- VFeNiPt [I-4m2]: r2SCAN electric field gradient V$_{zz}$ at V -0.82 ×10²¹ V/m², asymmetry parameter of the electric field gradient at V 0.00, magnitude of e²qQ/h at the V site 1.03 MHz, highest nuclear quadrupole resonance frequency of vanadium 0.221 MHz, electric field gradient V$_{zz}$ at Fe -1.88 ×10²¹ V/m², asymmetry parameter of the electric field gradient at Fe 0.00
- tetragonal MgCdSi$_{2}$As$_{4}$ [I$\bar{4}$, no. 82]: r2SCAN electric field gradient V$_{zz}$ at As -16.0 ×10²¹ V/m², asymmetry parameter of the electric field gradient at As 0.75, magnitude of e²qQ/h at the As site 120 MHz, highest nuclear quadrupole resonance frequency of arsenic 65.5 MHz
- tetragonal Ta$_{2}$Ni$_{2}$Ru [P4/mbm, no. 127]: r2SCAN electric field gradient V$_{zz}$ at Ta 1.87 ×10²¹ V/m², asymmetry parameter of the electric field gradient at Ta 0.39, magnitude of e²qQ/h at the Ta site 143 MHz, highest nuclear quadrupole resonance frequency of tantalum 30.2 MHz, electric field gradient V$_{zz}$ at Ni 8.44 ×10²¹ V/m², asymmetry parameter of the electric field gradient at Ni 0.46
- orthorhombic Ca$_{2}$PdO$_{3}$ [Immm, no. 71]: r2SCAN electric field gradient V$_{zz}$ at Ca -2.00 ×10²¹ V/m², asymmetry parameter of the electric field gradient at Ca 0.26, magnitude of e²qQ/h at the Ca site 1.97 MHz, highest nuclear quadrupole resonance frequency of calcium 0.419 MHz
- rhombohedral Li$_{2}$PaUO$_{6}$ [R$\bar{3}$, no. 148]: r2SCAN electric field gradient V$_{zz}$ at Li 0.26 ×10²¹ V/m², asymmetry parameter of the electric field gradient at Li 0.00, magnitude of e²qQ/h at the Li site 0.256 MHz, highest nuclear quadrupole resonance frequency of lithium 0.128 MHz, electric field gradient V$_{zz}$ at O 0.96 ×10²¹ V/m², asymmetry parameter of the electric field gradient at O 0.62
- tetragonal Ag$_{5}$BiF$_{8}$ [I$\bar{4}$, no. 82]: r2SCAN electric field gradient V$_{zz}$ at Bi 0.62 ×10²¹ V/m², asymmetry parameter of the electric field gradient at Bi 0.00, magnitude of e²qQ/h at the Bi site 6.35 MHz, highest nuclear quadrupole resonance frequency of bismuth 1.06 MHz
- orthorhombic Ba$_{2}$GaAsTe$_{5}$ [Pnma, no. 62]: r2SCAN+rVV10 electric field gradient V$_{zz}$ at Ba -1.98 ×10²¹ V/m², asymmetry parameter of the electric field gradient at Ba 0.62, magnitude of e²qQ/h at the Ba site 11.3 MHz, highest nuclear quadrupole resonance frequency of barium 6.00 MHz, electric field gradient V$_{zz}$ at Ga 2.88 ×10²¹ V/m², asymmetry parameter of the electric field gradient at Ga 0.78
- AgNb13O33 [C2]: r2SCAN electric field gradient V$_{zz}$ at Ag 13.1 ×10²¹ V/m², asymmetry parameter of the electric field gradient at Ag 0.23
- monoclinic C$_{3}$H$_{8}$NO$_{5}$P [P2$_{1}$/c, no. 14]: r2SCAN+rVV10 electric field gradient V$_{zz}$ at P 3.42 ×10²¹ V/m², asymmetry parameter of the electric field gradient at P 0.60, electric field gradient V$_{zz}$ at N 3.28 ×10²¹ V/m², asymmetry parameter of the electric field gradient at N 0.89, magnitude of e²qQ/h at the N site 1.62 MHz, highest nuclear quadrupole resonance frequency of nitrogen 1.58 MHz
- orthorhombic MgRuCuGa [Pmmm, no. 47]: r2SCAN electric field gradient V$_{zz}$ at Ga -7.59 ×10²¹ V/m², asymmetry parameter of the electric field gradient at Ga 0.52, magnitude of e²qQ/h at the Ga site 31.4 MHz, highest nuclear quadrupole resonance frequency of gallium 16.4 MHz
- orthorhombic MgRhPt [Imma, no. 74]: r2SCAN electric field gradient V$_{zz}$ at Mg -0.14 ×10²¹ V/m², asymmetry parameter of the electric field gradient at Mg 0.09, magnitude of e²qQ/h at the Mg site 0.665 MHz, highest nuclear quadrupole resonance frequency of magnesium 0.199 MHz, electric field gradient V$_{zz}$ at Rh -3.79 ×10²¹ V/m², asymmetry parameter of the electric field gradient at Rh 0.70
- monoclinic LiMn$_{3}$(PO$_{4}$)$_{3}$ [C2/c, no. 15]: r2SCAN+U electric field gradient V$_{zz}$ at Li 0.21 ×10²¹ V/m², asymmetry parameter of the electric field gradient at Li 0.58, magnitude of e²qQ/h at the Li site 0.208 MHz, highest nuclear quadrupole resonance frequency of lithium 0.110 MHz
- tetragonal Cs$_{3}$Nb$_{2}$OCl$_{10}$ [I4/mmm, no. 139]: r2SCAN+rVV10 electric field gradient V$_{zz}$ at Nb -12.9 ×10²¹ V/m², asymmetry parameter of the electric field gradient at Nb 0.87, magnitude of e²qQ/h at the Nb site 99.6 MHz, highest nuclear quadrupole resonance frequency of niobium 15.5 MHz, electric field gradient V$_{zz}$ at O 0.30 ×10²¹ V/m², asymmetry parameter of the electric field gradient at O 0.38
- tetragonal RaMn$_{2}$Sb$_{2}$ [I4/mmm, no. 139]: r2SCAN+rVV10 electric field gradient V$_{zz}$ at Sb -0.84 ×10²¹ V/m², asymmetry parameter of the electric field gradient at Sb 0.00, magnitude of e²qQ/h at the Sb site 11.0 MHz, highest nuclear quadrupole resonance frequency of antimony 3.31 MHz
- tetragonal Sc$_{5}$CBi$_{2}$Sb [P4/mmm, no. 123]: r2SCAN electric field gradient V$_{zz}$ at Sb -11.0 ×10²¹ V/m², asymmetry parameter of the electric field gradient at Sb 0.00, magnitude of e²qQ/h at the Sb site 144 MHz, highest nuclear quadrupole resonance frequency of antimony 43.3 MHz
- orthorhombic Nb$_{4}$RhC$_{2}$ [Cmcm, no. 63]: r2SCAN electric field gradient V$_{zz}$ at Rh -10.1 ×10²¹ V/m², asymmetry parameter of the electric field gradient at Rh 0.91, electric field gradient V$_{zz}$ at C -0.23 ×10²¹ V/m², asymmetry parameter of the electric field gradient at C 0.44